Formula, Space group, Case, Method, Bulk modulus B0 [GPa]
MoW, P4/mmm, 3 + 3 superlattice, PET-OMAD-S (machine-learned potential), 278
Ti2Pt, I4/mmm, -, DFT (PBEsol), 177
ScCoC2, Amm2, -, DFT (PBEsol), 197
Pd₆NbTa, "Pmm2, no. 25", 1 + 1 superlattice, MACE-MPA-0 (machine-learned potential), 191
purple plague (AuAl2), Fm-3m, -, WC, 108
BiAg₂Ba₂Sb, "P6̄m2, no. 187", 1 + 1 superlattice, PET-MAD-S 1.6 (machine-learned potential), 38
Hg₂CuBS₄, "I4̄, no. 82", -, MACE-MPA-0+D3(BJ) (machine-learned potential), 81
MgCaSbH, "P6̄m2, no. 187", -, DFT (PBEsol), 48
TiIrRhZn, F-43m, -, PET-OMat-S (machine-learned potential), 208
LiTlCl4, C2/m, -, DFT-LDA, 24
NbSeSH, "R3m, no. 160", 2 + 2 superlattice, r²SCAN+D3(BJ), 57
Cd₂SeS, "P3m1, no. 156", 1 + 1 superlattice, hybrid DFT (HSE06), 55